Calculated properties

Formula & Case & Method & Remark & Initial-state O 1s core-level binding energy shift relative to the O average in the defect-free film [eV] & Change in the atom's initial-state O 1s binding energy on introducing the defect [eV] \\
\hline
low-density amorphous InGaZnO4 (5.53 g/cm³) & O atom (bonded to 1 In and 3 Zn; 3.33 Å from the defect) at an O vacancy (charge 0; the missing O was bonded to 1 Ga and 2 Zn; nearest metals Zn at 1.7 Å, Ga at 1.9 Å, Zn at 2.5 Å, Zn at 3.3 Å and Ga at 3.8 Å) & r2SCAN & not checked against measurements; a learned potential made the glass; it may ionize in a larger cell; with the core hole its sign may differ & -0.03 & -0.15 \\